Calculated properties

Compound & Case & Functional & Remark & Result \\
\hline
an N vacancy near the interface of Al2O3 on GaN(0001) & 4.1 Å into the GaN from interface 1, the Ga face, (0001), of GaN against Al2O3, total charge +2, reaction: H in the N vacancy → the vacancy + H on a nearby anion & r2SCAN + transition-state theory with a kT/h prefactor & one path at one site in one model; not checked against measurements & log10(k$_{forward}$ [s⁻¹]), ZPE included, at 125 °C -15.8; log10(k$_{forward}$ [s⁻¹]), ZPE included, at 400 °C -3.8 \\
threefold-coordinated Si atom bonded to two O and one Si near the interface of SiO$_2$ on Si$_{0.75}$Ge$_{0.25}$(110) strained to the in-plane lattice constant of Si & 1.4 Å into the amorphous SiO2 from interface 1, total charge 0, reaction: Si• + HF → Si-F + H & RPBE + transition-state theory with a kT/h prefactor & one path at one site in one model; not checked against measurements & log10(k$_{forward}$ [s⁻¹]), ZPE included, at 125 °C 6.2; log10(k$_{forward}$ [s⁻¹]), ZPE included, at 400 °C 9.1; log10(k$_{reverse}$ [s⁻¹]) at 125 °C, incl. ZPE -7.8; log10(k$_{reverse}$ [s⁻¹]) at 400 °C, incl. ZPE 0.9 \\
a regular Si-Si bond near the interface of SiO2 on Si(001) & 0.2 Å into the amorphous SiO2 from interface 2, total charge 0, reaction: Si-Si + HF → Si-F + H-Si & HSE06 + transition-state theory with a kT/h prefactor & one path at one site in one model; more than one step, with one saddle converged; not checked against measurements & log10(k$_{forward}$ [s⁻¹]), ZPE included, at 125 °C 2.0; log10(k$_{forward}$ [s⁻¹]), ZPE included, at 400 °C 6.7; log10(k$_{reverse}$ [s⁻¹]) at 125 °C, incl. ZPE -13.2; log10(k$_{reverse}$ [s⁻¹]) at 400 °C, incl. ZPE -2.3 \\
a Si dangling bond (backed by three C) near the interface of SiO2 on the polar faces of 4H-SiC & 0.8 Å into the 4H-SiC from interface 1, the Si face, (0001), of 4H-SiC against SiO2, total charge 0, reaction: Si• + HCl → Si-Cl + H & HSE06 + transition-state theory with a kT/h prefactor & one path at one site in one model; the released atom ends up bonded, not free; an end point may not be fully relaxed; the reactants have a lower arrangement; not checked against measurements & log10(k$_{forward}$ [s⁻¹]), ZPE included, at 125 °C -3.8; log10(k$_{forward}$ [s⁻¹]), ZPE included, at 400 °C 3.3 \\
As dangling bond (back-bonds to one As, one Ga and one In) near Al$_2$O$_3$ on In$_{0.5}$Ga$_{0.5}$As(001) with an As-terminated surface & 1.4 Å into the In0.5Ga0.5As from interface 2, the lower As-terminated (001) face of In0.5Ga0.5As against Al2O3, total charge 0, reaction: among the atoms of As• + HCl, a step that breaks As-H and forms As-H & HSE06 + transition-state theory with a kT/h prefactor & one path at one site in one model; a more direct path may be much lower; the dangling bond's spin starts on another atom; not checked against measurements & log10(k$_{forward}$ [s⁻¹]), ZPE included, at 125 °C -6.1; log10(k$_{forward}$ [s⁻¹]), ZPE included, at 400 °C 1.9; log10(k$_{reverse}$ [s⁻¹]) at 125 °C, incl. ZPE -7.0; log10(k$_{reverse}$ [s⁻¹]) at 400 °C, incl. ZPE 1.4 \\
a regular O atom near the interface of amorphous HfO2 on amorphous In3GaZn2O8 & 6.4 Å into the amorphous In3GaZn2O8 from interface 1, total charge +1, reaction: O-H → H on another O, sought towards the channel's middle & HSE06 + transition-state theory with a kT/h prefactor & one path at one site in one model; an end point may not be fully relaxed; may include a change elsewhere in the stack; not checked against measurements & log10(k$_{forward}$ [s⁻¹]), ZPE included, at 125 °C 10.1; log10(k$_{forward}$ [s⁻¹]), ZPE included, at 400 °C 11.5 \\
Si DB backed by three O atoms near the Si$_{0.5}$Ge$_{0.5}$(001)/SiO$_2$ interface, Si$_{0.5}$Ge$_{0.5}$ strained to Si & 3.6 Å into the amorphous SiO2 from interface 2, total charge +1, reaction: Si-H + H on an anion → bare Si + H2 & HSE06 + transition-state theory with a kT/h prefactor & one path at one site in one model; this method missed its lab check & log10(k$_{forward}$ [s⁻¹]), ZPE included, at 125 °C 4.9; log10(k$_{forward}$ [s⁻¹]), ZPE included, at 400 °C 8.4; log10(k$_{reverse}$ [s⁻¹]) at 125 °C, incl. ZPE 8.5; log10(k$_{reverse}$ [s⁻¹]) at 400 °C, incl. ZPE 10.5 \\
a regular Hf-O bond near the interface of amorphous HfO2 on amorphous InGa3Zn2O8 & 1.7 Å into the amorphous HfO2 from interface 1, total charge 0, reaction: Hf-O + H2 → Hf-H + H-O & RPBE + transition-state theory with a kT/h prefactor & one path at one site in one model; not checked against measurements & log10(k$_{forward}$ [s⁻¹]), ZPE included, at 125 °C -3.1; log10(k$_{forward}$ [s⁻¹]), ZPE included, at 400 °C 3.7; log10(k$_{reverse}$ [s⁻¹]) at 125 °C, incl. ZPE 6.1; log10(k$_{reverse}$ [s⁻¹]) at 400 °C, incl. ZPE 9.1 \\
near-interface oxygen vacancy in a-HfO$_2$/a-InGaZn$_4$O$_7$ & 2.0 Å into the amorphous InGaZn4O7 from interface 2, total charge +2, reaction: H in the O vacancy + H on a nearby anion → the vacancy + H2 & r2SCAN + transition-state theory with a kT/h prefactor & one path at one site in one model; the H2 is bound to the site; not checked against measurements & log10(k$_{forward}$ [s⁻¹]), ZPE included, at 125 °C -6.7; log10(k$_{forward}$ [s⁻¹]), ZPE included, at 400 °C 1.6; log10(k$_{reverse}$ [s⁻¹]) at 125 °C, incl. ZPE 4.4; log10(k$_{reverse}$ [s⁻¹]) at 400 °C, incl. ZPE 8.1 \\
Si dangling bond back-bonded to two Si and one O near the interface of the HfO$_2$/SiO$_2$/Si(001) stack & 0.5 Å into the Si from interface 4, the lower (001) face of Si against SiO2, total charge 0, reaction: among the atoms of Si-H + HF, a step that breaks Si-H, O-H and Hf-F and forms Si-F, Hf-H and H-H & r2SCAN+rVV10 + transition-state theory with a kT/h prefactor & one path at one site in one model; a more direct path may be much lower; the start differs between HSE06 and r2SCAN; not checked against measurements & log10(k$_{forward}$ [s⁻¹]), ZPE included, at 125 °C -6.3; log10(k$_{forward}$ [s⁻¹]), ZPE included, at 400 °C 1.8 \\
Ga3≡N• dangling bond near the Si$_3$N$_4$/polar GaN interfaces & 0.8 Å into the GaN from interface 2, the N face, (000-1), of GaN against Si3N4, total charge 0, reaction: N-H + H′2 → N-H′ + HH′ & r2SCAN+rVV10 + transition-state theory with a kT/h prefactor & one path at one site in one model; more than one step, with one saddle converged; not checked against measurements & log10(k$_{forward}$ [s⁻¹]), ZPE included, at 125 °C -7.1; log10(k$_{forward}$ [s⁻¹]), ZPE included, at 400 °C 1.3; log10(k$_{reverse}$ [s⁻¹]) at 125 °C, incl. ZPE -7.1; log10(k$_{reverse}$ [s⁻¹]) at 400 °C, incl. ZPE 1.3 \\
trivalent Si center back-bonded to two N atoms and one O atom near the Si(001)/Si$_4$O$_5$N$_2$ interface & 1.9 Å into the amorphous Si4O5N2 from interface 1, total charge 0, reaction: Si-H → bare Si + H on a nearby anion & HISS + transition-state theory with a kT/h prefactor & one path at one site in one model; not checked against measurements & log10(k$_{forward}$ [s⁻¹]), ZPE included, at 125 °C -32.8; log10(k$_{forward}$ [s⁻¹]), ZPE included, at 400 °C -13.9; log10(k$_{reverse}$ [s⁻¹]) at 125 °C, incl. ZPE 5.2; log10(k$_{reverse}$ [s⁻¹]) at 400 °C, incl. ZPE 8.6 \\